Calculated properties

According to r2SCAN with HSE06 band edges + a polaron self-interaction correction, an Al interstitial defect (Al(i)) in ferroelectric LiTaO3 (remark: a lower state may be missing; the host's gap is unsure; the guest may have taken a host atom's site) has an E(+2/+3) - E_VBM of 4.89 eV and an E_CBM - E(+2/+3) of 0.54 eV. At the r2SCAN+rVV10 level, Se-substitutional F in freestanding ML 2H-WSe2 (remark: such values missed their lab check) shows an E(0/+1) - E_VBM of 0.78 eV, an E_CBM - E(0/+1) of 0.92 eV, an ε(+1/0) − E_vac of -4.56 eV, an E(-1/0) - E_VBM of 1.72 eV, an E_CBM - E(-1/0) of -0.02 eV and an ε(0/-1) − E_vac of -3.62 eV. According to DFT-r2SCAN, the C–O complex (C(Si)–O(N)) in β-Si3N4 (global-minimum configuration found for each charge state) (remark: not checked against measurements) has an E(0/+1) - E_VBM of 2.58 eV, a pressure coefficient of the (+1/0) charge transition level with respect to the valence band edge of 4 meV/GPa and a pressure coefficient of EC − ε(+1/0) of 10 meV/GPa. At the G₀W₀@r2SCAN + r2SCAN+rVV10 relaxation energies level, K substituting for Mo (K(Mo)) in 2H-MoS2 (remark: not converged with the cell's size; a lower state may be missing; not checked against measurements) shows an E(-2/-1) - E_VBM of 0.67 eV. According to DD-RSH-CAM, Fe substituting for Ga (Fe(Ga)) in ordered Ga0.125Al0.875N [Cm] (ordered alloy) (remark: less sure for a partly filled d or f shell; this method missed its lab check) has an E(0/+1) - E_VBM of 0.51 eV, an E_CBM - E(0/+1) of 5.48 eV, an E(-1/0) - E_VBM of 4.14 eV and an E_CBM - E(-1/0) of 1.85 eV. At the DD-r2SCAN level, substitutional Au (Au(Ge)) in alpha-Ge (total magnetic moment 0 μB for q = -1 and 1 μB for q = -2) (remark: the spin is unsure) shows an E(-2/-1) - E_VBM of 0.60 eV and an E_CBM - E(-2/-1) of 0.11 eV. Measurements on Ge (Fd-3m) find a defect level above the valence band of 0.15 eV (for Au, acceptor, second ionization level) and a defect level below the conduction band of 0.2 eV (for Au, acceptor, Au2- ion). According to DFT-HSE06, Be on Si's site in GeSi3 [P-4m2] (an ordered alloy, on the 2g site with 2 Si + 2 Ge neighbours at a mean 2.38 Å) (remark: may be too deep; this method missed its lab check) has an E(-1/0) - E_VBM of 0.14 eV, an E_CBM - E(-1/0) of 0.78 eV, an E(-2/-1) - E_VBM of 0.41 eV and an E_CBM - E(-2/-1) of 0.51 eV. According to r2SCAN+rVV10 with HSE06 band edges + a hydrogenic model with r2SCAN's band mass, Be substituting for In (Be(In)) in cubic InP [F-43m] (remark: this method missed its lab check) has an E(-1/0) - E_VBM of 0.04 eV and an E_CBM - E(-1/0) of 1.37 eV. In experiments on InP (F-43m), the defect level above the valence band is 41 meV (for Be, acceptor, cation site, photoluminescence). At the DFT-HSE06 level, Cl on C's site next to a vacancy of C in 4H-SiC [P63mc] (on the hexagonal site of C and the hexagonal site of C, net spin 1 μB at charge +2 and 0 μB at charge +1, in a metastable form at charge +2) shows an E(+1/+2) - E_VBM of 1.31 eV and an E_CBM - E(+1/+2) of 1.83 eV. At the DD-r2SCAN level, a vacancy of Al next to a vacancy of N in wurtzite AlN [P63mc] (in its lowest form at each charge) (remark: not checked against measurements) shows an E(-2/-1) - E_VBM of 3.07 eV, a pressure coefficient of the (-1/-2) charge transition level with respect to the valence band edge of -16 meV/GPa and a pressure coefficient of EC − ε(-1/-2) of 60 meV/GPa. At the dielectric-dependent range-separated hybrid r2SCAN level, substitutional Zn on the Sn site in freestanding 1T-SnS2 monolayer (remark: one charge is never the lowest in HSE06 (negative U); such values missed their lab check) shows an E(-1/0) - E_VBM of 2.45 eV, an E_CBM - E(-1/0) of 1.13 eV, an ε(0/-1) − E_vac of -5.57 eV, an E(-2/-1) - E_VBM of 2.34 eV, an E_CBM - E(-2/-1) of 1.25 eV and an ε(-1/-2) − E_vac of -5.69 eV. At the DFT-HSE06 level, nickel interstitial embedded in the layer of an unsupported 1T-PtSe2 monolayer (remark: the same atoms are lower as another defect; a charge is only barely stable; such values missed their lab check) shows an E(0/+1) - E_VBM of 0.01 eV, an E_CBM - E(0/+1) of 1.97 eV and an ε(+1/0) − E_vac of -6.13 eV. At the r2SCAN with HSE06 band edges level, a W interstitial defect (W(i)) in hafnon (HfSiO4) (remark: a lower state may be missing; spin-orbit coupling matters here, and is left out; less sure for a partly filled d or f shell; an unsure finite-size correction; the host's gap may be too narrow) shows an E(+5/+6) - E_VBM of 1.45 eV, an E_CBM - E(+5/+6) of 5.80 eV, an E(+3/+5) - E_VBM of 2.56 eV, an E_CBM - E(+3/+5) of 4.68 eV, an E(+2/+3) - E_VBM of 3.14 eV and an E_CBM - E(+2/+3) of 4.11 eV. According to DFT-HSE06, interstitial O (O(i)) in MgO (magnesium oxide) [Fm-3m] (global-minimum configuration found for each charge state) (remark: not checked against measurements) has an E(0/+1) - E_VBM of 0.57 eV, a pressure coefficient of the (+1/0) charge transition level with respect to the valence band edge of 2 meV/GPa and a pressure coefficient of EC − ε(+1/0) of 63 meV/GPa. According to DFT-HSE06, O_Se in free-standing puckered monolayer GeSe (remark: the defect holds the carrier little better than the perfect sheet does; one charge is never the lowest in HSE06 (negative U); such values missed their lab check) has an E(-1/0) - E_VBM of 1.91 eV, an E_CBM - E(-1/0) of 0.00 eV and an ε(0/-1) − E_vac of -3.21 eV. According to dielectric-dependent range-separated hybrid r2SCAN, an adatom of Os on free-standing monolayer 2H-MoTe2 (remark: the same atoms are lower as another defect; such values missed their lab check) has an E(0/+1) - E_VBM of 0.37 eV, an E_CBM - E(0/+1) of 1.53 eV, an ε(+1/0) − E_vac of -5.03 eV, an E(-1/0) - E_VBM of 1.48 eV, an E_CBM - E(-1/0) of 0.42 eV and an ε(0/-1) − E_vac of -3.92 eV.